Crystal; Space group; Functional; Net magnetic moment [μB/atom]
Al3Ge2La3Pd; P-62m, No. 189; PBE; 0.0